{"formula": "CsRb2Na3P2", "sg": "R-3m, No. 166", "xc": "GGA-PBEsol", "calculated band-gap energy [eV]": 0.30}
{"formula": "In2Se5S", "sg": "P1, No. 1", "xc": "r2SCAN+D3(BJ)", "calculated band-gap energy [eV]": 0.86}
{"formula": "CrB-type NbB", "sg": "Cmcm", "xc": "HSEsol+SOC", "calculated band-gap energy [eV]": 0.00, "experiment": "band gap = 0 eV (B_f, a metal, no gap)"}
{"formula": "SrS", "sg": "R3m, No. 160", "xc": "PBE0", "calculated band-gap energy [eV]": 4.24, "experiment": "SrS (Fm-3m): band gap = 4.1 eV (298 K)"}